Within r2SCAN, WRh2Ni (Amm2) is found to have a formation energy from the elements of -0.18 eV per atom.
Ni4InSb (F-43m) was studied in PBEsol, where its formation energy from the elements equals 0.01 eV per atom.
Within r2SCAN, LaZnAlGaGe (P4mm) (2 + 2 superlattice) is found to have a formation energy from the elements of -0.50 eV per atom.
Pb2SeS (R-3m) (2 + 2 superlattice) was studied in r2SCAN, where its formation energy from the elements equals -0.68 eV per atom.
Within MACE-MPA-0 (machine-learned potential), ordered Ni3Si0.5Ge0.5 (R-3m) (2 + 2 superlattice) is found to have a formation energy from the elements of -0.36 eV per atom.
TiCo2CuAlGa (Pmm2) (1 + 1 superlattice) was studied in MS-PBEl (remark: doubtful: it includes the strain energy of another functional's geometry), where its formation energy from the elements equals -0.37 eV per atom.
Within r2SCAN-L, YNi2Si2 (P4/nmm) (remark: doubtful: it includes the strain energy of another functional's geometry) is found to have a formation energy from the elements of -0.80 eV per atom.
ordered Zr0.5Ti0.5Si (Pmn21) was studied in rev-vdW-DF2 (remark: doubtful: it includes the strain energy of another functional's geometry), where its formation energy from the elements equals -0.84 eV per atom.